| formula | space group | system | theory | remark | result |
|---|---|---|---|---|---|
| octahydridosilsesquioxane (Si2O3H2) | - | - | HSE06+D3 | - | calculated band gap 8.20 eV |
| NbPt4Se8Te2 | No. 156 | +0.8% biaxial strain in the (0001) plane | optB88-vdW | - | density of states within about 0.4 eV of the Fermi level 0.342 states/eV per atom |
| PdCoNiAuIn6 | Pm | +3% biaxial strain in the (001) plane, other dimensions held | DFT-PBEsol | doubtful | energy relative to the unstrained cell 23.54 meV/atom |
| HfMn2As2 | No. 139 | -0.5% biaxial strain in the (110) plane | PBEsol+DMFT | - | largest lasting moment of a d shell in the paramagnet 0.418 μB; largest instantaneous moment of a d shell 1.929 μB; mass enhancement of the quasiparticles 1.453 |
| Ti2BiSb3 | Fmm2 | +1% biaxial strain in the (001) plane | vdW-DF | - | density of states within about 0.2 eV of the Fermi level 0.428 states/eV per atom; energy relative to the unstrained cell 2.024 meV/atom; mean in-plane stress, positive in tension 1.278 GPa |
| LaCeCu2Si2 | P-3m1 | - | SevenNet-0 (machine-learned potential) | without LO-TO splitting | highest zone-center phonon 278 cm-1 |
| titanium orthosilicate | No. 88 | +3% uniaxial strain along [110] | MACE-MPA-0 (machine-learned potential) | - | volume 9.2 Å³/atom |
| ordered Al0.25In0.75Br3 | No. 5 | +0.8% biaxial strain in the (100) plane | HSE06+D3 | - | lattice constant a 13.23 Å; lattice constant b 11.69 Å; lattice constant c 6.738 Å; density 4.308 g/cm³; mean distance to the nearest neighbour 2.611 Å; shortest distance from In to its first shell of neighbours 2.680 Å |
| Sr2TaNO3 | No. 71 | +1.5% biaxial strain in the (001) plane | N12 | - | energy relative to the unstrained cell 5.781 meV/atom; mean in-plane stress, positive in tension 4.455 GPa |
| Hf7Te | No. 225 | - | DFT (r2SCAN) | doubtful | volume 21.7 Å³/atom |
| Ti2Au2AlTl | No. 115 | - | DFT-PBEsol | - | elastic constant C13 99.07 GPa; elastic constant C33 166.5 GPa; elastic constant C44 56.01 GPa; Poisson's ratio (Hill average) 0.330; longitudinal speed of sound in a polycrystal 4.255 km/s; transverse speed of sound in a polycrystal 2.144 km/s |
| Fe3B2 | P4/mbm | at 6 GPa | DFT-PBEsol | - | volume 8.2 Å³/atom |